Simulation summary

r2SCAN+rVV10 run on InSeSn (R-3m, no. 166), orbitals: In Se Sn finished: In s fraction of N(EF) for the isolated layer = 16 %, In p-orbital character of the states at EF in the freestanding monolayer = 6 %, Se s fraction of N(EF) for the isolated layer = 4 %, Se p-orbital character of the states at EF in the freestanding monolayer = 12 %, Sn s fraction of N(EF) for the isolated layer = 0.00 %, Sn p-orbital character of the states at EF in the freestanding monolayer = 60 %